Ca9As2S6 [Pnma]; r²SCAN; magnetic moment per atom: 0.0 μB/atom
SmBO3 [C2/c]; HSE06 (remark: 4f moments left out); magnetic moment per atom: 0.0 μB/atom